## Ta5S2 (space group I4/mmm)
r²SCAN+rVV10 results
net moment: 0.0 μB per atom